Simulation summary

We ran DFT (PBEsol) on Ti2ZnN [P63/mmc] (-1% biaxial strain in the (0001) plane) and found that its density of states within about 0.2 eV of the Fermi level is 0.571 states/eV per atom, its energy relative to the unstrained cell is 2.709 meV/atom and its mean in-plane stress, positive in tension is -3.067 GPa.
When AlNbO4 [Pnc2] is calculated with SevenNet-l3i5 (machine-learned potential) (remark: without LO-TO splitting), the highest zone-center phonon is 836 cm-1.
We ran rMS-RPBEl on BaSr2Y intermetallic [P4/mmm, #123] (remark: doubtful: it includes the strain energy of another functional's geometry) and found that its formation energy is 0.18 eV/atom.
We ran DFT (PBEsol) on Ga2SiTe [I-42d, #122] (uniaxially strained by +2% along [001], zero transverse strain) and found that its theoretical band gap is 0.69 eV.
We ran DFT (PBEsol) on ClCsF2 [Pnnm, #58] and found that its formation energy is -1.76 eV/atom.
When Mg2Pb3S3Se2 [R-3m, #166] is calculated with hybrid DFT (HSE06), the formation energy is -0.89 eV/atom.
When IrLaNSi [P4/nmm, #129] is calculated with MACE-MPA-0 (machine-learned potential), the bulk modulus is 134 GPa.
We ran DFT (PBEsol) on Pd4Au3Al [I4/mmm] and found that its bulk modulus is 186 GPa.
When BBrCd2ClO3Rb [R3, #146] is calculated with DFT (r2SCAN), the mean electronic relative permittivity is 2.470, the long-wavelength refractive index (mean over directions) is 1.572 and the birefringence (extraordinary less ordinary index) is 0.017.
We ran optPBE-vdW on BeHg3S2Se2 [Fmm2] (remark: doubtful: the gap is so narrow that the bands may be crossed or inverted) and found that its theoretical band gap is 0.10 eV.
When Hf3Se6TaTe2 [P2/m, #10] is calculated with r2SCAN+D3(BJ), the lowest optical phonon at the zone centre (negative if imaginary) is 20.01 cm⁻¹.
When ordered Ga0.25Al0.25In0.5As [P2/m, #10] is calculated with DFT (r2SCAN) (remark: doubtful: the cell and its end members may not have kept one structure), the energy of mixing from GaAl3As4 and GaIn3As4 in the P2/m structure is 27.25 meV/atom.